Computed values

At the SCAN+rVV10 level, a Cl$_\text{Te}$ center (next to 3 In) in tetragonal AgIn$_5$Te$_8$ (space group P-42m) (1 of 16 replaced) (remark: doubtful: it includes the strain energy of another functional's geometry) shows a substitution energy of -0.21 eV.

At the HSE06 hybrid DFT level, an In$_\text{Sn}$ center (next to 2 Ge and 2 Sn) in monoclinic ordered Sn$_{0.4}$Ge$_{0.6}$ (space group C2) (1 of 12 replaced) shows a substitution energy of 0.48 eV.